DFT results

## amorphous Al2O3 with one added Ni atom, most stable site in each amorphous cell, cell-averaged
DFT (r2SCAN) results
remark: not checked against measurements; a learned potential made the glass; charge or spin leaves the guest in some cells; an electronic state is unsure; inside a band
ε(3+/2+) − E_v: -0.37 eV

## A-La2O3, palladium dopant on a lanthanum site
DD-RSH-CAM results
remark: less sure for a partly filled d or f shell; r2SCAN misplaces the host's 4f levels; a charge may not be stable; the host's gap may be too wide
ε(1−/2−) − E_v: 3.82 eV
E_c − ε(1−/2−): 2.46 eV
ε(2−/3−) − E_v: 4.05 eV
E_c − ε(2−/3−): 2.24 eV

## ordered Hf0.5Zr0.5O2 in Pc, nitrogen dopant on an oxygen site paired with an aluminum dopant on a hafnium site, atomically ordered alloy, global-minimum geometry for each charge state q
DFT (r2SCAN) results
remark: the pair may not be bound; its two charges lie on unlike sites or axes; not checked against measurements
ε(1+/2−) − E_v: 1.62 eV
pressure coefficient of the (+1/-2) charge transition level with respect to the valence band edge: -3 meV/GPa
rate of change with pressure of E_C − E_T for the (+1/-2) level: 16 meV/GPa

## beta-Si3N4, interstitial aluminum atom
G0W0 from r²SCAN + r²SCAN relaxation energies results
remark: a lower state may be missing; a charge may not be stable; an unsure finite-size correction; the carriers may be the host's own; the host's gap may be too narrow; not converged with the cell's size; not checked against measurements
ε(4−/5−) − E_v: 6.07 eV

## cubic BN, interstitial molybdenum atom
hybrid DFT (HSE06) results
remark: a lower state may be missing; not converged with the cell's size; less sure for a partly filled d or f shell; the host's gap may be too narrow; this method missed its lab check
ε(1+/0) − E_v: 2.24 eV
donor ionization energy (1+/0): 3.55 eV
ε(0/2−) − E_v: 5.48 eV
E_c − ε(0/2−): 0.31 eV

## N on O's site in amorphous In-Ga-Zn oxide (In:Ga:Zn = 3:1:1), at an O site originally bonded to In at 2.12 Å, In at 2.24 Å, In at 2.34 Å, In at 2.37 Å
hybrid DFT (HSE06) results
remark: a learned potential made the glass; not checked against measurements, and a related check on crystals missed; one site in one model; includes a lasting rearrangement of the glass
ε(1+/1−) − E_v: 1.84 eV

## H atom at an interstitial site inside a suspended 1T-ZrS2 monolayer
r²SCAN+rVV10 results
remark: a shallow level, mostly set by the cell's size; depends on the cell's size; the same atoms are lower as another defect; one charge is never the lowest in HSE06 (negative U); such values missed their lab check
ε(1+/0) − E_v: 1.31 eV
donor ionization energy (1+/0): 0.23 eV
ε(+1/0) vs. vacuum: -5.49 eV

## Se on In's site in free-standing monolayer InSe
dielectric-dependent range-separated hybrid r²SCAN results
remark: such values missed their lab check
ε(1−/2−) − E_v: 3.18 eV
E_c − ε(1−/2−): 0.00 eV
ε(-1/-2) vs. vacuum: -3.77 eV

## wurtzite AlN in P63mc, Y on Al's site next to a vacancy of Al, net spin 1 μB at charge -2 and 0 μB at charge -3, in a metastable form at charge -3
DD-r²SCAN results
ε(2−/3−) − E_v: 3.46 eV
E_c − ε(2−/3−): 3.19 eV

## N on Si's site in free-standing monolayer MoSi2N4
r²SCAN+rVV10 + SOC results
remark: an unsure charge correction; such values missed their lab check
ε(1−/2−) − E_v: 1.96 eV
E_c − ε(1−/2−): -0.06 eV
ε(-1/-2) vs. vacuum: -3.51 eV

## extra Mg atom in organosilicate glass (SiCOH) with one methyl group to each Si, most stable site in each amorphous cell, cell-averaged
DFT (r2SCAN) results
remark: not checked against measurements; the glass is a bond-switching model
ε(2+/0) − E_v: 3.09 eV

## Cl adatom on free-standing monolayer SnSe (puckered)
dielectric-dependent range-separated hybrid r²SCAN results
remark: such values missed their lab check
ε(1+/1−) − E_v: 0.70 eV
E_c − ε(1+/1−): 1.49 eV
ε(+1/-1) vs. vacuum: -4.38 eV

## an extra Mg atom in amorphous AlN, mean over cells' lowest sites
r²SCAN+rVV10 on r²SCAN geometries results
remark: not checked against measurements; a learned potential made the glass; a charge between them is left out, as it didn't stay on the guest
ε(2+/0) − E_v: 1.75 eV

## periclase (MgO), zirconium dopant on a magnesium site, ground-state structure at each charge state q
hybrid DFT (HSE06) results
remark: not checked against measurements
ε(1+/0) − E_v: 5.86 eV
pressure coefficient of the (+1/0) charge transition level with respect to the valence band edge: 6 meV/GPa
rate of change with pressure of E_C − E_T for the (+1/0) level: 58 meV/GPa

## zinc-blende BP in F-43m, interstitial molybdenum atom
DD-RSH-CAM results
remark: a lower state may be missing; less sure for a partly filled d or f shell; a charge may not be stable; this method missed its lab check
ε(2+/1+) − E_v: 0.10 eV
E_c − ε(2+/1+): 1.85 eV

## t-HfO2, interstitial tantalum atom
r²SCAN with HSE06 band edges results
remark: a lower state may be missing; spin-orbit coupling matters here, and is left out; less sure for a partly filled d or f shell; the host's gap may be too narrow
ε(3+/1+) − E_v: 3.96 eV
E_c − ε(3+/1+): 2.40 eV